Within DFT (r2SCAN), the (10-10) face of In2AuPt in #164 (terminated by In over PtAu) is found to have an outward displacement of the outermost In atoms relative to the slab centre of -0.22 Å.
The (10-11) face of Zr5C4 in #166 (terminated by Zr over C, Zr, C, Zr, Zr, C and C) was studied in DFT (r2SCAN), where its outward displacement of the outermost Zr atoms relative to the slab centre equals -0.21 Å.
Within DFT (r2SCAN), the (10-10) face of Y5Si3C in #193 (terminated by Si over Y) is found to have an outward displacement of the outermost Si atoms relative to the slab centre of -0.17 Å.
Within r2SCAN+U, the (0001) face of MoGaF6 in #148 (terminated by a half-occupied layer of Ga over 3 F) is found to have an outward displacement of the outermost Ga atoms relative to the slab centre of 0.34 Å.
Within DFT (r2SCAN), the (103) surface of BaMg2Ge2 in I4/mmm (ending in Mg over Ge) is found to have an outward displacement of the outermost Mg atoms relative to the slab centre of -0.20 Å.
Within r2SCAN+U, the (110) face of melilite CoSr2Si2O7 (terminated by a half-occupied layer of Co over 2 O) is found to have an outward displacement of the outermost Co atoms relative to the slab centre of -0.63 Å.
Within r2SCAN+rVV10, the (010) surface of C4H6ClCuN10 in P2/c (ending in Cl over half a plane of H and 2 C) is found to have an outward displacement of the outermost Cl atoms relative to the slab centre of 0.01 Å.
Within DFT (r2SCAN), the (101) face of Cr2BaAs2 in #139 (terminated by As over Cr) is found to have an outward displacement of the outermost As atoms relative to the slab centre of -0.02 Å.